Q: What does DFT-r2SCAN give for the 237Np Mössbauer spectrum of Li2AgNpSe4 (P2/m)?
A: The Np isomer shift relative to NpAl2 is -1 mm/s.